Within rVV10, ordered SiS0.5Se1.5 [C2/m] is found to have a ΔE_f of -0.44 eV per atom.
Within DFT (LDA), HfSeTe [P-3m1] (remark: doubtful: it includes the strain energy of another functional's geometry) is found to have a ΔE_f of -1.05 eV per atom.
Hf2RuSi2 [P4/mbm] was studied in DFT (LDA) (remark: doubtful: it includes the strain energy of another functional's geometry), where its ΔE_f equals -0.91 eV per atom.
SnPd3NiAg [R3m] was studied in GAM, where its ΔE_f equals -0.13 eV per atom.